SnPt3S2Se6 (space group P3m1) by PBE+D3(BJ) (remark: doubtful: it relaxed to a cell whose proportions differ from the given one's by over 8%) -> density of states within about 0.4 eV of the Fermi energy 0.195 states/eV per atom
fluorite-type cobalt disilicide (space group Fm-3m, cubic), silicon-site bismuth (Bi_{Si}), 1 out of 16 by DFT-PBE -> density of states within about 0.4 eV of the Fermi energy 0.319 states/eV per atom
ordered Hf₀.₅Ti₀.₅N (space group P4/mmm, tetragonal), hafnium-site zirconium (Zr_{Hf}), 12.5% Zr substitution by DFT-PBEsol -> density of states within about 0.4 eV of the Fermi energy 0.389 states/eV per atom
Ge2CrWTe6, sheet by revPBE -> density of states within about 0.4 eV of the Fermi energy 0.337 states/eV per atom, spin polarisation near the Fermi level 33.19 %, maximum site-projected spin moment 2.820 μ_B